Simulation summary

Calculations on Ru at the fcc Cu Σ9 (114)[1-10] symmetric tilt GB (solute at the Cu site with the most free volume, 1 atom per 1.08 nm²) with r2SCAN meta-GGA (remark: this method missed its lab check) yield a segregation energy from a substitutional site in bulk Cu (negative if bound) of -0.22 eV.
Calculations on Te at the coincidence interface of Cu(111) with β-Si3N4(0001) (one solute atom per 0.50 nm², matched at 9:1 surface cells, rotated by 0°, Si3N4 strained by -0.3% and -0.3%) with DFT (PBEsol) (remark: not checked against measurements; an idealized interface, with no sites tried inside the Si3N4) yield a segregation energy from a substitutional site in bulk Cu (negative if bound) (most stable site) of -0.88 eV.
Calculations on Mg segregated to the coincidence interface between Cu(111) and Al-terminated wurtzite AlN(0001) (area per solute 0.72 nm², supercell with 13:9 surface cells, rotation angle 13.9°, in-plane strains in AlN of -2.2% and -2.2%) with r2SCAN meta-GGA (remark: not checked against measurements; an idealized interface, with no sites tried inside the AlN) yield a segregation energy from a substitutional site in bulk Cu (negative if bound) (most stable site) of -0.11 eV.
Calculations on Mn at the Cu/SiO2 coincidence phase boundary, (111) plane of Cu against the O-terminated (0001) plane of α-quartz SiO2 (area per solute 0.66 nm², supercell with 4:1 surface cells, rotation angle 0°, in-plane strains in SiO2 of 2.8% and 2.8%) with r2SCAN meta-GGA (remark: not checked against measurements; an idealized interface, with no sites tried inside the SiO2) yield a segregation energy from a substitutional site in bulk Cu (negative if bound) (most stable site) of -1.38 eV.
With RPBE, we obtain for Mo at the Cu(111)/TaN(0001) coincidence interface with N-terminated WC-type TaN (area per solute 0.66 nm², supercell with 4:3 surface cells, rotation angle 30°, in-plane strains in TaN of -0.6% and -0.6%) (remark: not checked against measurements; an idealized interface, with no sites tried inside the TaN; the two sides sheared, so it depends on the coverage) a segregation energy from a substitutional site in bulk Cu (negative if bound) (most stable site) of -2.31 eV.
Calculations on Re at the Cu(111)/Ru(0001) coincidence interface (0.72 nm² of interface per solute atom, supercell with 13:12 surface cells, rotation angle 16.1°, in-plane strains in Ru of -2.7% and -2.7%) with DFT (PBEsol) (remark: not checked against measurements; an idealized interface, with no sites tried inside the Ru) yield a segregation energy from a substitutional site in bulk Cu (negative if bound) (most stable site) of -1.09 eV.